{"compound": "ordered Ba₀.₂₅Sr₀.₇₅S", "space_group": "No. 221", "method": "HSE", "remark": "doubtful: it includes the strain energy of another functional's geometry", "excess enthalpy over a mechanical mixture of Fm3̄m BaS and Fm3̄m SrS [meV atom⁻¹]": 25.19}